When CoRhPd2As2 (space group P-4m2) is calculated with r²SCAN, the average Bader charge of Co is 0.20 e, the average Bader charge of Rh is -0.25 e, the average Bader charge of Pd is 0.00 e and the average Bader charge of As is 0.03 e.